DFT results

DFT-HSE06 predicts that a defect pair of H at an interstitial site and O at an interstitial site in 4H-CSi (P63mc) (4H polytype, charge 0, spin 1/2, about C1 symmetry, nucleus: C with 4 Si at 1.89 Å, 3.62 Å from the atom with the most spin) (remark: this charge is never the stable one) has a ¹³C hyperfine A-tensor eigenvalue closest to zero of 30.4 MHz, a middle principal component of the carbon-13 HFC tensor (ordered by magnitude) of 30.6 MHz, an A(¹³C) principal value (largest in magnitude) of 31.0 MHz and a core-polarization contribution to the ¹³C isotropic hyperfine coupling constant of 0.93 MHz.